{"compound": "Cd₃SSeTe", "space_group": "Imm2", "method": "MACE-MPA-0 (machine-learned potential)", "bulk modulus [GPa]": 41}
{"compound": "HfTiS4", "space_group": "P2/m", "system": "sheet, 2 layers", "method": "SevenNet-l3i5+D3(BJ) (machine-learned potential)", "cleavage energy [J/m^2]": 0.5}
{"compound": "HfTa4C5", "space_group": "C2/m", "system": "neutral O interstitial, 30-atom cell, from the pure elements", "method": "DFT-PBE", "remark": "doubtful: it includes the strain energy of another functional's geometry", "formation enthalpy [eV]": 2.4}
{"compound": "In₂SrSbP (11-20)", "space_group": "P6₃mc", "system": "6.6-Å-thick slab", "method": "DFT-PBE", "work function φ [eV]": 4.0}
{"compound": "TiZrN₂Cl₂", "space_group": "Pmm2", "method": "DFT-HSE06", "calculated bandgap [eV]": 2.1}
{"compound": "Al₄As₃Sb (010)", "space_group": "Cm", "system": "10.3-Å-thick slab", "method": "DFT-r2SCAN", "calculated lowest direct band-gap energy E_dir [eV]": 1.266}
{"compound": "HfPtBi", "space_group": "I4mm", "system": "neutral Hf interstitial, 27-atom cell", "method": "DFT-PBE", "maximum host-atom displacement [angstrom]": 1.640}
{"compound": "AlGaNAs (11-20)", "space_group": "P3m1", "system": "3.6-Å-thick slab", "method": "DFT-r2SCAN", "conduction band minimum below the vacuum level [eV]": 3.0}
{"compound": "SnHfSrBaO₆", "space_group": "I-4", "method": "DFT-PBEsol", "electron band mass [m₀]": 0.37}
{"compound": "ScNbSi", "space_group": "Fmmm", "method": "DFT-r2SCAN", "a-axis lattice constant [angstrom]": 5.160, "unit-cell edge length b [angstrom]": 8.806, "c lattice constant [angstrom]": 9.314}
{"compound": "MoNi", "system": "(001) film, about 11 Å thick ({001} on the underlying tetragonal axes)", "method": "DFT-r2SCAN", "N(E) within ~0.2 eV of EF [states/eV per atom]": 1.465}
{"compound": "Hg₂Cd₂SeTe₃ (11-20)", "space_group": "R3m", "system": "6.9-Å-thick slab", "method": "PBE+D3(BJ)", "ionization energy [eV]": 5.1}